An O atom (neighbours Zn at 1.84 Å (which has 4 O), Ga at 1.91 Å (5 O), In at 2.15 Å (6 O)) in InGaZnO4 in the amorphous phase (defect-free, melt-quenched sample 1, broadened by 1 eV, energy scale aligned to the experimental peak of ZnO) was studied in LAK with a full core hole on r2SCAN geometries (remark: not checked against measurements; a learned potential made the glass), where its peak cross-section of the O K-edge absorption (1st of 4 peaks) equals 0.80 Mb, its peak cross-section of the O K-edge absorption (2nd of 4 peaks) equals 0.78 Mb, its peak cross-section of the O K-edge absorption (3rd of 4 peaks) equals 0.72 Mb and its peak cross-section of the O K-edge absorption (4th of 4 peaks) equals 0.75 Mb.